AM05 gives MgIr2Ga (P4/mmm) a DOS within ~0.2 eV of E_F of 0.307 states/eV per atom and a ⟨v_F⟩ of 8.023 10⁵ m/s.
LDA predicts that CdCu₂GeS₂Se₂ (Fmm2, No. 42) (-3.6% (001) biaxial strain, out-of-plane dimension fixed) has a calculated band gap of 0.4 eV.
r2SCAN gives Hg₂MgS₃ (Cc, No. 9) (uniaxially strained by +3.6% along [010], zero transverse strain) (remark: without LO-TO splitting) a highest phonon wavenumber at q = 0 (without LO–TO splitting) of 323 cm^-1.
r2SCAN gives PtRuSc₂ (P4/mmm, No. 123) ((100) biaxial strain, ε = +3%) (remark: doubtful) a DOS within ~0.2 eV of E_F of 0.225 states/eV per atom and a ⟨v_F⟩ of 5.425 10⁵ m/s.
PBEsol gives Nb2Ru (P-3m1) a single-crystal elastic constant C33 of 341.8 GPa, a single-crystal elastic constant C44 of 117.8 GPa, a ν_H of 0.320, a polycrystalline longitudinal elastic wave velocity v_l of 6.058 km s⁻¹, a S-wave velocity of the polycrystalline material of 3.118 km s⁻¹ and a Debye temperature (elastic) of 412.5 K.
HSE06 predicts that GaMg₃ (Pm-3m, No. 221) (remark: without LO-TO splitting) has a highest phonon wavenumber at q = 0 (without LO–TO splitting) of 269 cm^-1.
vdW-DF-cx predicts that ZrHf₂CN₂ (I4mm, No. 107) has a DOS within ~0.2 eV of E_F of 0.245 states/eV per atom.
MACE-MPA-0 (machine-learned potential) predicts that Al₂CuPd (P4/mmm, No. 123) has a cell volume per atom of 14 Å³/atom.
PET-OMat-S (machine-learned potential) gives Ca3Mg2Cu2As4 (P-3m1) (remark: without LO-TO splitting) a highest phonon wavenumber at q = 0 (without LO–TO splitting) of 293 cm^-1.
r2SCAN predicts that Cd₄SnSe₂Te₃ (R3m, No. 160) has a DOS within ~0.2 eV of E_F of 0.135 states/eV per atom, a Hill-averaged shear modulus G_H of 25.33 GPa, an isotropic Young's modulus in the Voigt–Reuss–Hill (VRH) scheme of 66.16 GPa, a ν_H of 0.306, a polycrystalline longitudinal elastic wave velocity v_l of 3.621 km s⁻¹ and a S-wave velocity of the polycrystalline material of 1.915 km s⁻¹.
r2SCAN predicts that B₂Sc₃N₅ (R3m, No. 160) (remark: doubtful) has an electron effective mass of 1.79 mₑ.
MACE-MPA-0 (machine-learned potential) gives Ag₄O₃ (I4₁/amd, No. 141) (remark: without LO-TO splitting) a highest phonon wavenumber at q = 0 (without LO–TO splitting) of 483 cm^-1.
HSE06 predicts that Au₂K₂SeS₃ (Amm2, No. 38) has a calculated band gap of 1.9 eV.
PBEsol gives PdNa₂C₂ (P-3m1, No. 164) (uniaxial strain ε = -2.4% along [0001]) a cell volume per atom of 18 Å³/atom.
WC predicts that HfSi₂GeO₈ (Cmmm, No. 65) has an electron effective mass of 0.43 mₑ.
PET-MAD-S 1.6 (machine-learned potential) predicts that cubic perovskite strontium metasilicate (uniaxial strain ε = -0.8% along [110]) has an orientation-averaged phonon thermal conductivity at 300 K of 16.61 W/(m K) and a Tr(κ_L)/3 at 300 K with zero isotopic mass variance of 16.72 W/(m K).